Calculations on Co5Hf in F-43m with r²SCAN yield a density ρ of 10.52 g/cm^3, a decomposition energy ΔE_d (compound minus competing phases) of 43 meV/atom, a cohesive energy of the solid of 5.12 eV per atom and a DOS at the Fermi level of 0.97 per eV per atom.
Calculations on Mg3Si2O5Cl4 in P31m with r2SCAN+U+rVV10 yield a density ρ of 2.79 g/cm^3.
Calculations on Nb2ZrC3 in P-3m1 with r²SCAN yield a density ρ of 7.34 g/cm^3, a decomposition energy ΔE_d (compound minus competing phases) of 5 meV/atom, a cohesive energy of the solid of 7.66 eV per atom and a DOS at the Fermi level of 0.28 per eV per atom.
Calculations on CmVO4 in I41/amd with r2SCAN+U yield a density ρ of 7.03 g/cm^3 and a decomposition energy ΔE_d (compound minus competing phases) of -216 meV/atom.
Calculations on YTh5N4 in P-3m1 with r²SCAN yield a density ρ of 10.36 g/cm^3, a decomposition energy ΔE_d (compound minus competing phases) of 115 meV/atom, a cohesive energy of the solid of 6.61 eV per atom and a DOS at the Fermi level of 0.49 per eV per atom.
With r²SCAN, we obtain for PtFe3 in Pm-3n a density ρ of 11.40 g/cm^3, a decomposition energy ΔE_d (compound minus competing phases) of -3 meV/atom, a cohesive energy of the solid of 5.12 eV per atom and a DOS at the Fermi level of 0.51 per eV per atom.
Calculations on ordered SnTe0.5Se0.5 in P21/c with r2SCAN+rVV10 yield a density ρ of 6.20 g/cm^3, a decomposition energy ΔE_d (compound minus competing phases) of 15 meV/atom and a cohesive energy of the solid of 3.40 eV per atom.
Calculations on potassium triiodomercurate in Pna21 with r2SCAN+rVV10 yield a density ρ of 5.08 g/cm^3, a decomposition energy ΔE_d (compound minus competing phases) of 1 meV/atom and a cohesive energy of the solid of 2.09 eV per atom.
With r²SCAN, we obtain for Li4C4Bi in P3m1 a density ρ of 3.70 g/cm^3, a cohesive energy of the solid of 4.57 eV per atom and a DOS at the Fermi level of 0.15 per eV per atom.
Calculations on PtSr2 in I4/mcm with r²SCAN yield a density ρ of 6.31 g/cm^3, a decomposition energy ΔE_d (compound minus competing phases) of 82 meV/atom, a cohesive energy of the solid of 3.72 eV per atom and a DOS at the Fermi level of 0.38 per eV per atom.
With r2SCAN+U, we obtain for CrWO4 in Cmmm a density ρ of 7.76 g/cm^3 and a decomposition energy ΔE_d (compound minus competing phases) of -28 meV/atom.
Calculations on Bi2NaSbO6 in Pa-3 with r2SCAN+U yield a density ρ of 7.13 g/cm^3 and a decomposition energy ΔE_d (compound minus competing phases) of 8 meV/atom.
With r2SCAN+rVV10, we obtain for Mo3Sc2ZnN6 in P3m1 a density ρ of 6.98 g/cm^3, a decomposition energy ΔE_d (compound minus competing phases) of 124 meV/atom, a cohesive energy of the solid of 5.75 eV per atom and a DOS at the Fermi level of 0.54 per eV per atom.
Calculations on Zn(OH)Cl in Pna21 with GGA-PBEsol yield a density ρ of 3.08 g/cm^3 and a decomposition energy ΔE_d (compound minus competing phases) of 43 meV/atom.
With r2SCAN+U, we obtain for Cr3CsO8 in Pnma a density ρ of 3.73 g/cm^3 and a decomposition energy ΔE_d (compound minus competing phases) of 6 meV/atom.
Calculations on ZnSr2F2 in I4/mmm with r²SCAN yield a density ρ of 4.06 g/cm^3, a decomposition energy ΔE_d (compound minus competing phases) of 115 meV/atom, a cohesive energy of the solid of 3.87 eV per atom and a DOS at the Fermi level of 0.39 per eV per atom.
Calculations on SbAsO4 in P21/m with r2SCAN+rVV10 yield a density ρ of 4.94 g/cm^3, a decomposition energy ΔE_d (compound minus competing phases) of 30 meV/atom and a cohesive energy of the solid of 4.29 eV per atom.
With r²SCAN, we obtain for Pd8YCa7 in Pmm2 a density ρ of 5.51 g/cm^3, a decomposition energy ΔE_d (compound minus competing phases) of 6 meV/atom and a cohesive energy of the solid of 3.93 eV per atom.
With r2SCAN+rVV10, we obtain for SnBa2SbO6 in R3m a density ρ of 6.96 g/cm^3, a decomposition energy ΔE_d (compound minus competing phases) of 26 meV/atom, a cohesive energy of the solid of 5.19 eV per atom and a DOS at the Fermi level of 0.03 per eV per atom.
Calculations on ordered Hf0.875Ti0.125O2 in F-43m with GGA-PBEsol yield a density ρ of 9.99 g/cm^3 and a decomposition energy ΔE_d (compound minus competing phases) of 49 meV/atom.
Calculations on MoRe2B6 in R-3m with r²SCAN yield a density ρ of 10.82 g/cm^3, a decomposition energy ΔE_d (compound minus competing phases) of 13 meV/atom, a cohesive energy of the solid of 6.87 eV per atom and a DOS at the Fermi level of 0.23 per eV per atom.
With r²SCAN, we obtain for Ir2O3 in R-3c (no spin) a density ρ of 13.06 g/cm^3 and a cohesive energy of the solid of 5.01 eV per atom.
With SCAN, we obtain for Mo2CrBa2KO9 in P-3m1 a density ρ of 6.21 g/cm^3 and a DOS at the Fermi level of 0.12 per eV per atom.
With r2SCAN+U, we obtain for FeAl2(PO4)3 in R3c a density ρ of 3.32 g/cm^3.
Experiment gives VO2 (P21/c) a density of 4.65 g/cm³ (specific gravity). Calculations on vanadium dioxide in P4/nmm with r2SCAN+U yield a density ρ of 4.32 g/cm^3 and a decomposition energy ΔE_d (compound minus competing phases) of 125 meV/atom.
Calculations on CoNi3 in P63/mmc with r²SCAN yield a density ρ of 9.21 g/cm^3, a decomposition energy ΔE_d (compound minus competing phases) of 37 meV/atom, a cohesive energy of the solid of 4.65 eV per atom and a DOS at the Fermi level of 1.29 per eV per atom.
In the lab, CuGeO3 (Pmma) shows a density of 5.1 g/cm³ (300 K). Calculations on CuGeO3 in R-3 with r2SCAN+U yield a density ρ of 3.58 g/cm^3 and a decomposition energy ΔE_d (compound minus competing phases) of 42 meV/atom.
Experiment gives NaBO2 (hexagonal, R-3c) a density of 2.46 g/cm³ (293 K). Calculations on NaBO2 in P63/m with r²SCAN yield a density ρ of 2.10 g/cm^3, a decomposition energy ΔE_d (compound minus competing phases) of 66 meV/atom and a cohesive energy of the solid of 5.61 eV per atom.
With r2SCAN+U, we obtain for FeYCaO4 in Cmc21 a density ρ of 4.77 g/cm^3 and a decomposition energy ΔE_d (compound minus competing phases) of 72 meV/atom.
Calculations on PbLaY3Ge3O13 in P63 with r²SCAN yield a density ρ of 6.03 g/cm^3 and a cohesive energy of the solid of 6.01 eV per atom.
Calculations on SnPt6Ti in I4/mmm with r²SCAN yield a density ρ of 17.68 g/cm^3, a decomposition energy ΔE_d (compound minus competing phases) of 28 meV/atom, a cohesive energy of the solid of 5.87 eV per atom and a DOS at the Fermi level of 0.24 per eV per atom.
Calculations on B4CN2 in P42/mmc with GGA-PBEsol yield a density ρ of 2.96 g/cm^3, a decomposition energy ΔE_d (compound minus competing phases) of 320 meV/atom and a DOS at the Fermi level of 0.15 per eV per atom.